Q: What does r²SCAN+rVV10 give for a vacuum-separated HfO2 (110) slab containing 8 cation planes and constructed from the cubic structure (space group Fm-3m) (with 2 H2O taken up on each face per 36 Å² cell) (remark: not checked against measurements; the film left that phase as it relaxed, and what it became depends on the search; sensitive to the arrangement of H)?
A: The magnitude of the vacuum-level step across the film is 0.01 eV.